Calculated properties

alpha-aluminum oxide, aluminum-site gallium next to hydrogen at an interstitial site (Ga_Al–H_i), charge -1 by DFT (r2SCAN) (remark: such values missed their lab check, which had only other elements) → initial-state Al 2p core-level binding energy shift relative to the pristine crystal for an atom 2.5 Å from the defect center -0.16 eV, initial-state Al 2p core-level binding energy shift relative to the pristine crystal for an atom 2.9 Å from the defect center -0.34 eV, initial-state Al 2p core-level binding-energy shift relative to the perfect crystal, averaged over 3 atoms 3.0 Å from the defect center -0.32 eV, initial-state Al 2p core-level binding energy shift relative to the pristine crystal for an atom 3.7 Å from the defect center -0.50 eV
single Cu adatom on Ru(0001) with Au in a quarter of its top layer by r²SCAN+rVV10 (remark: not checked against measurements; the slab's magnetism may be an artefact; the added element's arrangement is assumed) → minimum activation energy for surface diffusion by hopping 0.358 eV
2H-tungsten diselenide (space group P63/mmc), tungsten-site calcium (Ca_W) by hybrid DFT (HSE06) → transition level ε(0/1-) measured from the VBM 0.25 eV, transition level ε(0/1-) measured down from the CBM 1.27 eV, transition level ε(1-/2-) measured from the VBM 1.09 eV, transition level ε(1-/2-) measured down from the CBM 0.42 eV
outward diffusion of H at the Ru/Si-terminated CsCl-type RuSi(110) surface, 1.4 H atoms/nm², from its most stable site 2.15 to 4.3 Å deep to that up to 2.15 Å deep by BEEF-vdW on rescaled rev-vdW-DF2 geometries (remark: not checked against measurements) → overall energy barrier without zero-point correction 0.17 eV